Calculated properties

- a-InGaZnO<sub>4</sub> (cooling rate 3 K/ps), In atom (bonded to 6 O; 2.61 Å from the defect) at interstitial H (charge +1; as a hydroxyl; nearest metals In at 2.6 Å, Zn at 2.6 Å, In at 2.6 Å, Ga at 2.7 Å and Zn at 2.9 Å): r²SCAN (remark: not checked against measurements; a learned potential made the glass; includes a lasting rearrangement of the glass; without the cell's charged background, about 0.2 eV higher per unit of positive charge; with the core hole its sign may differ) initial-state indium 1s core-electron binding energy minus its mean value in the film without defects 0.11 eV, initial-state chemical shift of the In 1s XPS binding energy from the same atom's defect-free value 0.24 eV